Simulation summary

crystal  space group  system  method  E_form [eV]
ordered ScIn₀.₇₅Al₀.₂₅  Im3̄m  neutral Vac_{In}, In-rich  r2SCAN  1.24
Zn₂GaPN₄  I4̄  neutral Vac_{N}, N-rich  r2SCAN  3.71
CuGaSeS  Cc  neutral Cu vacancy, Cu-rich  r2SCAN  0.37
ordered Mg₀.₂₅Zn₀.₇₅Te  I4̄2m  neutral Vac_{Zn}, Zn-rich  r2SCAN+rVV10  2.86
Tb₃Se₄  I4̄3d  neutral Vac_{Se}, Se-rich  r2SCAN+rVV10  3.58
olivine-type NaSmGeO₄  -  neutral Vac_{O}, O-rich  HSE06  3.88
sulvanite-type Cu₃NbTe₄  -  neutral Vac_{Cu}, Cu-rich  r2SCAN+rVV10  1.02
FeAs₃O₉  Cc  neutral Vac_{O}, O-rich  r2SCAN+U  1.58
BiSbTe₃  R3m  neutral Vac_{Bi}, Bi-rich  r2SCAN+rVV10  1.67
K2Ag2SnSe4  P2/c  neutral Se vacancy, Se-rich  r2SCAN  1.36
Gd₃InO₆  Ia3̄  neutral Vac_{O}, O-rich  r2SCAN  5.17
ZnInAsTe  R3m  neutral Vac_{Zn}, Zn-rich  r2SCAN  2.55
Dy3HfN4  Cmmm  neutral N vacancy, N-rich  r2SCAN  4.38
K₂SnSe₃  P1̄  neutral Vac_{Sn}, Sn-rich  r2SCAN+rVV10  2.49
Bi₃InTe₆  R3m  neutral Vac_{Te}, Te-rich  r2SCAN+rVV10  1.43
MnZrO₃  R3c  neutral Vac_{O}, O-rich  r2SCAN+U  6.58
anti-K2NiF4-type Ca₄Bi₂O  -  neutral Vac_{Ca}, Ca-rich  r2SCAN+rVV10  3.22
HfSn₃O₈  P2  neutral Vac_{O}, O-rich  r2SCAN  4.43
SrPdSi  P2₁3  neutral Vac_{Sr}, Sr-rich  r2SCAN  3.28
BaGa₂GeS₆ (BGGS)  P3  neutral Vac_{S}, S-rich  r2SCAN  1.55
Cd2ZnSe2S  Cmc21  neutral Zn vacancy, Zn-rich  r2SCAN+rVV10  4.00
CsGaBi  P4/nmm  neutral Vac_{Bi}, Bi-rich  r2SCAN+rVV10  1.66
Gd₅Ru₂O₁₂  C2/m  neutral Vac_{O}, O-rich  r2SCAN  3.68
clausthalite (lead selenide)  -  neutral Vac_{Pb}, Pb-rich  r2SCAN+rVV10  1.99